1. corundum (Al$_2$O$_3$), substitutional manganese on the aluminum site, charge +1, spin 3/2, about C3 symmetry, nucleus: Al with 6 O at 1.84 to 2.02 Å, 3.57 Å from the atom with the most spin, mean of 3 alike: hybrid DFT (HSE06) (remark: the isotropic part lacks core polarization) smallest-magnitude principal value of the ²⁷Al hyperfine tensor 0.95 MHz, aluminum-27 A-tensor principal value ranked second by magnitude 1.00 MHz, largest-magnitude principal value of the ²⁷Al hyperfine tensor 2.64 MHz
2. AlN, substitutional lithium on the aluminum site, charge -1, spin 1/2, about C3v symmetry, nucleus: Al with 4 N at 1.85 to 1.91 Å, 4.92 Å from the atom with the most spin, mean of 3 alike: hybrid DFT (HSE06) (remark: the isotropic part lacks core polarization) smallest-magnitude principal value of the ²⁷Al hyperfine tensor 0.47 MHz, aluminum-27 A-tensor principal value ranked second by magnitude 0.59 MHz, largest-magnitude principal value of the ²⁷Al hyperfine tensor 2.36 MHz